DFT results

L12 VIr3, at 3 GPa
functional: r2SCAN meta-GGA
lattice constant a: 3.799 Å
density: 19.01 g/cm³
mean distance to the nearest neighbour: 2.686 Å
shortest distance from Ir to its first shell of neighbours: 2.686 Å
longest distance from Ir to its first shell of neighbours: 2.686 Å
change in volume: -0.843 %
experiment: VIr3 (L1_2, Pm-3m) at ambient pressure: a = 3.812 Å